DFT results

Ag1 In5 La1 in P4/mmm was studied in SevenNet-0 (machine-learned potential), where its shear modulus (VRH average) equals 12.33 GPa, its Young's modulus (Voigt–Reuss–Hill average) equals 33.90 GPa, its c11 equals 57.79 GPa, its c12 equals 37.41 GPa, its c13 equals 39.80 GPa and its c33 equals 56.82 GPa.

Al3 Co2 Hf3 Rh1 in P-62m was studied in MACE-MPA-0 (machine-learned potential), where its shear modulus (VRH average) equals 52.94 GPa, its Young's modulus (Voigt–Reuss–Hill average) equals 142.8 GPa, its c11 equals 233.2 GPa, its c12 equals 116.4 GPa, its c13 equals 144.2 GPa and its c33 equals 162.2 GPa.

Within rVV10, BaSrTl4O4 in P2/m is found to have a shear modulus (VRH average) of 18.04 GPa, a Young's modulus (Voigt–Reuss–Hill average) of 46.96 GPa, a νH of 0.301, a polycrystalline longitudinal elastic wave velocity vl of 2.772 km s⁻¹ and a polycrystalline shear wave velocity of 1.478 km s⁻¹.

Ge6 Ta2 Ti1 in C222 was studied in PET-OMat-S (machine-learned potential), where its shear modulus (VRH average) equals 88.73 GPa, its Young's modulus (Voigt–Reuss–Hill average) equals 219.6 GPa, its νH equals 0.237, its polycrystalline longitudinal elastic wave velocity vl equals 5.194 km s⁻¹, its polycrystalline shear wave velocity equals 3.049 km s⁻¹ and its elastic Debye temperature θD equals 396.5 K.

Al4 As1 In2 N5 in P3m1 was studied in PET-OMat-S (machine-learned potential), where its shear modulus (VRH average) equals 47.53 GPa, its Young's modulus (Voigt–Reuss–Hill average) equals 127.0 GPa, its c11 equals 198.8 GPa, its c12 equals 89.32 GPa, its c13 equals 84.79 GPa and its c33 equals 245.8 GPa.

Within rigid-ion Morse (force field), ordered Ba0.25Sr0.75TiO3 in Amm2 is found to have a shear modulus (VRH average) of 93.28 GPa, a Young's modulus (Voigt–Reuss–Hill average) of 235.9 GPa, a νH of 0.265, a polycrystalline longitudinal elastic wave velocity vl of 7.412 km s⁻¹, a polycrystalline shear wave velocity of 4.193 km s⁻¹ and an elastic Debye temperature θD of 602.0 K.

Within SevenNet-0 (machine-learned potential), Ag1 Co4 Ti5 in P4/mmm is found to have a shear modulus (VRH average) of 24.40 GPa, a Young's modulus (Voigt–Reuss–Hill average) of 69.32 GPa, a c11 of 159.8 GPa, a c12 of 135.3 GPa, a c13 of 137.5 GPa and a c33 of 171.6 GPa.

Rh2Ga2Sn in P-3m1 was studied in PET-OMAD-S (machine-learned potential), where its shear modulus (VRH average) equals 33.84 GPa, its Young's modulus (Voigt–Reuss–Hill average) equals 93.84 GPa, its c11 equals 198.7 GPa, its c12 equals 103.9 GPa, its c13 equals 99.64 GPa and its c33 equals 238.6 GPa.

Within PET-OMat-S (machine-learned potential), Pt2 Si6 Ti1 in P-3m1 is found to have a shear modulus (VRH average) of 38.53 GPa, a Young's modulus (Voigt–Reuss–Hill average) of 104.7 GPa, a c11 of 165.6 GPa, a c12 of 99.14 GPa, a c13 of 88.35 GPa and a c33 of 242.7 GPa.

beta-PbO in Pbcm was studied in optB88-vdW (remark: doubtful: it relaxed to a cell whose proportions differ from the given one's by over 8%), where its shear modulus (VRH average) equals 12.62 GPa, its Young's modulus (Voigt–Reuss–Hill average) equals 33.60 GPa and its νH equals 0.331.

Within r2SCAN meta-GGA, Mo1 N4 Na2 Si1 in I-4 is found to have a shear modulus (VRH average) of 49.22 GPa, a Young's modulus (Voigt–Reuss–Hill average) of 123.8 GPa, a c11 of 160.5 GPa, a c12 of 32.28 GPa and a c13 of 66.16 GPa.

Within PET-OMat-S (machine-learned potential), CeRu2Sb2 in I4/mmm is found to have a shear modulus (VRH average) of 43.50 GPa, a Young's modulus (Voigt–Reuss–Hill average) of 113.9 GPa, a c11 of 147.9 GPa, a c12 of 86.10 GPa, a c13 of 66.28 GPa and a c33 of 163.9 GPa.

Ca1 Cl6 Cs1 Sb1 in P312 was studied in DFT (PBEsol), where its shear modulus (VRH average) equals 4.39 GPa, its Young's modulus (Voigt–Reuss–Hill average) equals 11.86 GPa, its c11 equals 24.70 GPa, its c12 equals 16.13 GPa and its c13 equals 9.81 GPa.

Co4 Rh1 Ru1 in C2/m was studied in SevenNet-l3i5 (machine-learned potential), where its shear modulus (VRH average) equals 78.94 GPa, its Young's modulus (Voigt–Reuss–Hill average) equals 209.2 GPa, its νH equals 0.325, its polycrystalline longitudinal elastic wave velocity vl equals 5.661 km s⁻¹, its polycrystalline shear wave velocity equals 2.884 km s⁻¹ and its elastic Debye temperature θD equals 411.1 K.

Ag2 Bi1 S4 Sc1 in P2/m was studied in PET-MAD-S 1.6+D3(BJ) (machine-learned potential), where its shear modulus (VRH average) equals 19.82 GPa, its Young's modulus (Voigt–Reuss–Hill average) equals 54.54 GPa, its νH equals 0.376, its polycrystalline longitudinal elastic wave velocity vl equals 4.057 km s⁻¹, its polycrystalline shear wave velocity equals 1.811 km s⁻¹ and its elastic Debye temperature θD equals 222.2 K.

Co3 Cr2 Mn1 in C2/m was studied in MACE-MPA-0 (machine-learned potential), where its shear modulus (VRH average) equals 104.3 GPa, its Young's modulus (Voigt–Reuss–Hill average) equals 262.2 GPa, its νH equals 0.257, its polycrystalline longitudinal elastic wave velocity vl equals 6.127 km s⁻¹, its polycrystalline shear wave velocity equals 3.503 km s⁻¹ and its elastic Debye temperature θD equals 522.1 K.

Mg1 O6 Si1 Y2 in R-3 was studied in r2SCAN meta-GGA, where its shear modulus (VRH average) equals 90.15 GPa, its Young's modulus (Voigt–Reuss–Hill average) equals 232.7 GPa, its c11 equals 342.2 GPa, its c12 equals 133.7 GPa and its c13 equals 88.99 GPa.

Within PET-OMat-S (machine-learned potential), C3 Cr1 Si1 Ti1 in P3m1 (lattice parameters set to WTiSiC3 values) is found to have a shear modulus (VRH average) of 64.68 GPa, a Young's modulus (Voigt–Reuss–Hill average) of 167.8 GPa, a c11 of 280.8 GPa, a c12 of 88.42 GPa, a c13 of 61.65 GPa and a c33 of 257.6 GPa.

Ag1 Cu1 In2 S4 in I-42m was studied in PET-MAD-S 1.6 (machine-learned potential), where its shear modulus (VRH average) equals 18.03 GPa, its Young's modulus (Voigt–Reuss–Hill average) equals 49.41 GPa, its c11 equals 77.37 GPa, its c12 equals 60.65 GPa, its c13 equals 55.21 GPa and its c33 equals 75.04 GPa.

Rh4NiAuZn6 in I4/mmm was studied in MACE-MPA-0 (machine-learned potential), where its shear modulus (VRH average) equals 54.84 GPa, its Young's modulus (Voigt–Reuss–Hill average) equals 146.6 GPa, its c11 equals 254.2 GPa, its c12 equals 63.49 GPa, its c13 equals 128.8 GPa and its c33 equals 194.0 GPa.

A15 Mo3Ge was studied in DFT (PBEsol), where its shear modulus (VRH average) equals 129.5 GPa, its Young's modulus (Voigt–Reuss–Hill average) equals 332.9 GPa, its c11 equals 469.8 GPa, its c12 equals 152.1 GPa, its c44 equals 113.0 GPa and its νH equals 0.285.

Within PET-MAD-S 1.6+D3(BJ) (machine-learned potential), Cl5 N2 P1 in P1 is found to have a shear modulus (VRH average) of 2.81 GPa, a Young's modulus (Voigt–Reuss–Hill average) of 7.29 GPa and a νH of 0.297.

Co4 In2 Ni1 Ru1 in R-3m was studied in PET-OMat-S (machine-learned potential), where its shear modulus (VRH average) equals 36.17 GPa, its Young's modulus (Voigt–Reuss–Hill average) equals 101.1 GPa, its c11 equals 257.4 GPa, its c12 equals 127.7 GPa, its c13 equals 103.0 GPa and its c33 equals 294.2 GPa.

Ag1 Al2 Cu2 Ni3 in Pmmm (lattice parameters set to Pt3AgCu2Al2 values) was studied in MACE-MPA-0 (machine-learned potential), where its shear modulus (VRH average) equals 29.79 GPa, its Young's modulus (Voigt–Reuss–Hill average) equals 77.88 GPa, its νH equals 0.307, its polycrystalline longitudinal elastic wave velocity vl equals 3.991 km s⁻¹, its polycrystalline shear wave velocity equals 2.106 km s⁻¹ and its elastic Debye temperature θD equals 288.3 K.